DFT results

trigonal Mg2STe [P3m1], Vac(S)^0 defect, pure-element reservoirs, 36-atom supercell | r2SCAN | formation enthalpy 4.76 eV
tetragonal Ru2Al3 [I4/mmm], Vac(Al)^0 defect (next to 6 Al and 8 Ru), Ru-rich environment, 45 atoms per supercell | PBEsol | formation enthalpy 3.38 eV
tetragonal Zr2GaBiTe2 [P-4m2], Ga(Te)^0 defect, pure-element reservoirs, 24-atom supercell | optB86b-vdW (remark: doubtful: it includes the strain energy of another functional's geometry) | formation enthalpy 1.40 eV
tetragonal WGeSi [I4mm], Ge(W)^0 defect, pure-element reservoirs, 27-atom supercell | PET-OMat-S (machine-learned potential) | formation enthalpy 3.67 eV
Ru, Vac(Ru)^0 defect, pure-element reservoirs, 36-atom supercell | SevenNet-l3i5 (machine-learned potential) | formation enthalpy 1.61 eV
trigonal VSi2 [P3_112], Va(V)^0 defect, Si-rich environment, 27 atoms per supercell | PBEsol (remark: doubtful: it includes the strain energy of another functional's geometry) | formation enthalpy 1.57 eV
tungstenite (WS2) [P6_3/mmc], Vac(W)^0 defect, W-rich chemical potentials, 24 atoms per supercell, biaxial ε_∥ = +2.4% in (0001) | PBE (remark: doubtful: it includes the strain energy of another functional's geometry) | formation enthalpy 6.05 eV
trigonal In2AlP3 [P3m1], Ar(i)^0 defect, pure-element reservoirs, 24-atom supercell | LDA (remark: doubtful: it includes the strain energy of another functional's geometry) | formation enthalpy 3.67 eV
orthorhombic AuCuSb [Pmm2], Vac(Sb)^0 defect (next to 6 Au and 3 Cu), pure-element reservoirs, 24-atom supercell | PBEsol | formation enthalpy 0.99 eV
rhombohedral AlGaO3 [R3c], Vac(Al)^0 defect, pure-element reservoirs, 40-atom supercell | LDA | formation enthalpy 13.07 eV
rhombohedral NaAgClBr [R3m], Br(Ag)^0 defect, pure-element reservoirs, 28-atom supercell | optB86b-vdW (remark: doubtful: it includes the strain energy of another functional's geometry) | formation enthalpy 1.01 eV
cubic BaTiO3 [Pm-3m], neutral Ba vacancy, 40-atom cell, from the pure elements | rSCAN (remark: doubtful: it includes the strain energy of another functional's geometry) | formation enthalpy 9.62 eV